First-principles data

Task: estimate the r2SCAN result for a Ga atom (bonded to 4 O; 3.66 Å from the defect) at interstitial H (charge -1; as a hydroxyl; nearest metals In at 2.6 Å, Ga at 2.6 Å, Ga at 3.1 Å, In at 3.3 Å and Ga at 3.4 Å) in amorphous InGaZnO4 of low density (5.53 g/cm³) (remark: not checked against measurements; a learned potential made the glass; metals trap two of the electrons, and in HSE06 such forms are almost never as stable as charge +1; without the cell's charged background, about 0.2 eV higher per unit of positive charge; with the core hole its sign may differ).
Answer: initial-state Ga 1s binding-energy shift (relative to its element's mean in the defect-free film) 0.33 eV and initial-state Ga 1s binding-energy shift (relative to the same atom without the defect) -0.01 eV